DFT results

At the DFT (PBEsol) level, rhombohedral AlP3 [R-3m, No. 166] (remark: without LO-TO splitting) shows an ω_max(Γ) of 403 cm⁻¹. According to DFT (r2SCAN), neutral La_In in tetragonal LaY2InO [P4/mmm, No. 123] (30-atom cell) has a N(E) within ~0.4 eV of E_F of 0.685 states/eV per atom. According to DFT (PBEsol), a (001)-oriented cubic BaPdGe surface [P2_13, No. 198] (13.5 Å film) has a N(E) within ~0.2 eV of E_F of 0.506 states/eV per atom. At the hybrid DFT (HSE06) level, monoclinic InAl2N3 [Cc, No. 9] shows a calculated E_g (direct) of 3.313 eV. At the DFT (r2SCAN) level, I_Br in cubic CsYbBr3 [Pm-3m, No. 221] (1 in 24) shows a ΔE_sub of 0.73 eV. At the DFT (LDA) level, Sn_Ta in rhombohedral Ba2BiTaO6 (1 in 4) shows a calculated electronic gap between occupied and empty levels of 0.000 eV. At the DFT (r2SCAN) level, a neutral Al interstitial in Ga2Al3BAs6 [Cm] (72-atom cell) shows a total spin moment per cell of 1 μB and a largest atomic spin magnetic moment of 0.089 μB. According to HISS, a (100)-oriented tetragonal CaNi2Ga2 surface [P4/nmm, No. 129] (4.1 Å film) (remark: doubtful) has a N(E) within ~0.2 eV of E_F of 0.285 states/eV per atom. According to SevenNet-l3i5 (machine-learned potential), Lu_La in orthorhombic La2Zn3Ga4Sn [C222, No. 21] (1 in 6) has a ΔE_sub of 1.02 eV. According to DFT (r2SCAN), a (100)-oriented orthorhombic ZrTi2GeO8 surface [Cmm2, No. 35] (9.7 Å film) has an E_vac − E_VBM of 7.72 eV. At the DFT (r2SCAN) level, a (11-20)-oriented rhombohedral Mo2Ru4CuAl surface [R-3m, No. 166] (4.3 Å film) shows an electron work function of 4.86 eV. At the DFT (PBEsol) level, neutral V_Sr (site 2 of 3) in monoclinic Sr6Sn2O [P2_1/c, No. 14] (36-atom cell) (remark: doubtful) shows a total spin moment per cell of 2 μB.